Simulation summary

According to rev-vdW-DF2, the band of the antisymmetric Si-H stretch of SiH2 bonded to Cl and Si (one mode per cell) at the reacting site after the step SiH2Cl2(g) → SiH2Cl* + Cl* (at an adatom and the nearest rest atom (bare Si and bare Si)) on clean Si(111)-2×2 with adatoms (1.5 nm² cell) (remark: not checked against measurements; the product may have lower forms) has an infrared band strength per cell for out-of-plane polarisation of 0.1 km/mol. At the PBEsol level, the band of the symmetric N-H stretch of weakly hydrogen-bonded NH2 bonded to Si (the higher in wavenumber of 2 such; 4 modes per cell) on SiO₂(101) (α-cristobalite, 4.9 NH₂/nm²) (1.6 nm² cell) (remark: not checked against measurements; one of several forms of this termination) shows an infrared band strength per cell for out-of-plane polarisation of 0.8 km/mol.